α-cristobalite SiO2(101) surface with 4.9 single silanol groups per nm², band of the O-H stretch of weakly hydrogen-bonded OH bonded to Si (2 modes per cell) at the reacting site before the step B-O-H* + HfCl4 → B-O-HfCl3* + HCl (earlier: BCl3 binds at O-H and loses Cl as HCl, then H2O replaces the grafted group's Cl with OH, releasing HCl (twice)), lateral cell size 1.6 nm²; DFT-PBEsol (remark: not checked against measurements; rough, from few k-points); infrared band strength per cell, summed over the two in-plane axes: 960 km/mol